Simulation summary

compound, symmetry, case, functional, remark, result, measured
hafnium oxide, "Pca2_1, No. 29", "O monovacancy next to a F-for-O substitution, most stable geometry for each charge state", hybrid DFT (HSE06), not checked against measurements, "lowest principal value of the force dipole tensor at defect charge q = +1, Fermi level at the top of the valence band (positive when it dilates the crystal) -6.1 eV; middle eigenvalue of the elastic dipole tensor, charge state +1, EF at the valence band maximum (positive for lattice expansion) -2.7 eV; highest elastic dipole principal value for the defect with charge +1, Fermi level at the top of the valence band (expansion positive) 2.6 eV", -
amorphous In-Ga-Zn oxide (In:Ga:Zn = 2:3:1), -, "O atom (neighbours Ga at 1.83 Å (which has 4 O), Ga at 1.85 Å (4 O), In at 2.19 Å (6 O)), defect-free, quenched sample 1", r2SCAN ΔSCF, not checked against measurements; a learned potential made the glass, O 1s core-level shift (CLS) from the mean O binding energy in the pristine film 0.41 eV, -
interstitial H near the interface of amorphous SiO2 on amorphous InGaZnO4, -, "0.3 Å into the amorphous SiO2 from interface 2, bonded to 1 O at charge +1, bonded to 1 In + 1 Zn at charge -1, Fermi level at the VBM of amorphous InGaZnO4, against H2 molecules", DFT (r2SCAN), one site in one model; its depth differs with its charge; not checked against measurements, E_form(q = +1) -2.14 eV, -
aluminum arsenide, -, B-for-As substitution, hybrid DFT (HSE06), -, acceptor level (0/1-) above Ev 0.35 eV; acceptor level (0/1-) below Ec 1.74 eV; double acceptor level (1-/2-) above Ev 0.81 eV; double acceptor level (1-/2-) below Ec 1.28 eV, -
SiO2 on the polar faces of 4H-SiC, -, C atom (bonded to 4 Si at 1.86 to 1.91 Å; 2.2 Å from the defect's centre; 3.8 Å into the 4H-SiC from the interface at the Si face (0001) of 4H-SiC) at interstitial H (charge -1; 2.5 Å into the 4H-SiC from the interface at the Si face (0001) of 4H-SiC) in a stack, HSE06 ΔSCF, atoms' shifts narrowly missed their lab check; one small model of the interface, C 1s core-level shift relative to the same atom in the defect-free structure -0.75 eV, -
dissociation of adsorbed CH3OH into adsorbed CH3O and H on CH2CHCH2-precovered Mo(110) (2.7 CH2CHCH2 per nm²), -, supercell area of 1.12 nm², r2SCAN+rVV10//rev-vdW-DF2, the same calculation in rev-vdW-DF2 missed its lab check on clean surfaces' barriers; any barrier to entering the layer is left out, transition-state energy referenced to the vapor-phase reactant -0.46 eV, -
ruthenium, "P6_3/mmc, No. 194", "(4-1-30) surface plane, miscut from (10-10), no reconstruction, short first interlayer spacing on the terrace, second-lowest-energy step-edge termination (PBEsol), minimum coordination number 5 at Ru", RPBE on rescaled PBEsol geometries, not checked against measurements, work function φ 4.25 eV, "Ru (hexagonal close packed, P63/mmc): work function 4.71 eV"
precursor complex for gas-phase conversion of MoOF4 and Si(OCH3)(OSiH3)3 into MoO(CH3O)F3 and SiF(OSiH3)3, -, singlet; second reactant: a molecular model of a methoxy group; surface modeled: silica, ωB97X-D3(BJ), -, r_Mo–F (bond cleaved in the reaction) 1.86 angstrom; Mo-F Mayer bond order (bond broken by the reaction) 0.86; r_Si–O (bond cleaved in the reaction) 1.67 angstrom; Si-O Mayer bond order (bond broken by the reaction) 0.95; Mo–O distance (bond formed in the reaction) 2.39 angstrom; Mayer bond index of the Mo-O bond that the reaction creates 0.22, -
the reaction NbF5* → NbF4* + F* on Si-terminated NbSi2(10-12), -, -, harmonic transition-state theory on optB88-vdW//rev-vdW-DF2, the same calculation in rev-vdW-DF2 missed its lab check on barriers, "lg(k_fwd/s⁻¹) at 200 °C 12.5; lg(k_fwd/s⁻¹) at 300 °C 12.5; lg(k_fwd/s⁻¹) at 400 °C 12.6; log₁₀(k_−1/s⁻¹), reverse step, per site with θ = 1 for each reacting adsorbate, T = 300 °C 5.7; log10 of the reactive sticking probability at 300 °C 0.0", -
splitting of the silicon model compound Si(OH)3-SiH3 at the Si-Si bond by the F⁻ anion in water, -, "6 added explicit waters, c(etchant) = 1 mol/L, along the associative path", ωB97M-V/SMD//B3LYP-D4, this method missed its lab check, "ΔEel(separated reactants → reactant complex) -61.1 kJ mol⁻¹; electronic energy of the Si–F bond-forming first transition state with respect to the separated reactants -36.1 kJ mol⁻¹; electronic energy of adduct IM1 with respect to the separated reactants -52.4 kJ mol⁻¹; electronic energy of TS2 (Si–Si bond cleavage) relative to separated reactants -12.7 kJ mol⁻¹; electronic energy of the second intermediate (bond cleaved, new group on the central atom) relative to the separated reactants -44.3 kJ mol⁻¹; electronic energy change from the separated reactants to transition state 3 (hydrogen transfer) -35.5 kJ mol⁻¹", -
LiB, P63/mmc, -, DFT-PBEsol, not checked against measurements; the lattice has imaginary phonons at 295 K in one or more functionals, combined area of the spin-up and spin-down Fermi surfaces 17.4 Å⁻²; Fermi velocity averaged over the Fermi surface 8.07 ×10⁵ m/s; DOS at EF 0.189 states/(eV atom), -
4H-silicon carbide, "P6_3mc, No. 186", "Co at an interstitial site, spin magnetic moments of 1 and 0 μB in charge states 0 and -1, respectively", DFT (r2SCAN), one charge is never the lowest (negative U); such values missed their lab check, "reorganisation energy λ for q = 0, starting at the q = -1 equilibrium geometry 0.32 eV; Huang–Rhys factor in charge state 0, starting from the geometry of charge state -1 5.0; accepting-mode phonon energy ħΩ for charge state 0, along the 0/-1 configuration coordinate 54 meV; reorganisation energy λ for q = -1, starting at the q = 0 equilibrium geometry 0.32 eV; Huang–Rhys factor in charge state -1, starting from the geometry of charge state 0 4.8; accepting-mode phonon energy ħΩ for charge state -1, along the 0/-1 configuration coordinate 56 meV", -
La-doped wurtzite AlN with La on 8.33% of cation sites, -, "(0001) film, biaxial strain ε = +2%, one quasi-random cation arrangement in an Al44La4N48 cell", r2SCAN+rVV10, not checked against measurements, static dielectric tensor component ε11 = ε22 at constant strain (3 ∥ c) 9.85; ε∥(0) for E ∥ c at fixed strain 11.80, -
single magnesium atom substituted into the copper lattice 4.1 Å beneath the (111) face, -, -, r2SCAN+rVV10 on rescaled rev-vdW-DF2 geometries, the same calculation in rev-vdW-DF2 missed its lab check on pure metals, "ΔE_sub (Mg from Mg(s), Cu to Cu(s)) 0.09 eV", -
O vacancy occupied by a single H atom in amorphous In-Ga-Zn-O (In:Ga:Zn = 5:1:3), -, -, DD-PBE0, a learned potential made the glass; not checked against measurements, "site-to-site variation (standard deviation) of the reaction energy per H, vacancy (q = 0) filled from H2 gas to give the filled vacancy (q = +1), Fermi level at CBM 0.33 eV; site-to-site variation (standard deviation) of the reaction energy per H, vacancy (q = +2) filled from H2 gas to give the filled vacancy (q = +1), Fermi level at CBM 0.27 eV", -
MoP2, Cmc21, "r2SCAN structure, axes a < c < b", LAK + Boltzmann transport with a constant relaxation time, the same calculation in r2SCAN missed its lab check on Hall coefficients for a constant mean free path; a component's sign depends on the scattering that is assumed; so anisotropic that a polycrystal's value can lie far from the mean, "low-field ordinary Hall constant at 295 K for a field applied along the a direction (positive if hole-like) -32.6 ×10⁻¹⁰ m³/C; normal Hall coefficient at 295 K (low field along b, negative for n-type conduction) -10.5 ×10⁻¹⁰ m³/C; ordinary Hall resistivity per unit field ρH/B at 295 K for weak B along c (negative for electron-like conduction) -33.6 ×10⁻¹⁰ m³/C; ordinary Hall coefficient R0 in the weak-field limit at 295 K, averaged over directions (negative for electron-like carriers) -25.6 ×10⁻¹⁰ m³/C", -